Simulation summary

compound & symmetry & method & elastic constant C44 [GPa] & Poisson's ratio (Hill average) & longitudinal speed of sound in a polycrystal [km/s] & transverse speed of sound in a polycrystal [km/s] & elastic Debye temperature [K] \\
\hline
CaFe2SiP & I4mm, no. 107 & MACE-MPA-0 (machine-learned potential) & 89.55 & 0.217 & 6.787 & 4.082 & 546.8 \\
Zr3Au3Cu2 & P-62m, no. 189 & PET-OMAD-S (machine-learned potential) & 69.01 & 0.315 & 4.254 & 2.213 & 284.3 \\
Ti4W & I4/m & EAM (force field) & 88.38 & 0.342 & 5.493 & 2.693 & 348.1 \\
Sc4Zn3Al & R-3m, no. 166 & PET-MAD-S 1.6 (machine-learned potential) & 38.87 & 0.246 & 5.419 & 3.147 & 391.2 \\